Computed values

## copper [Fm-3m], Mg_Cu + H_i defect complex, 108-site supercell, 2.02 Å apart, sharing 4 host neighbours, H beside 5 Cu
PBEsol on rescaled r2SCAN geometries results
remark: not checked against measurements
binding energy (positive if they attract): -0.019 eV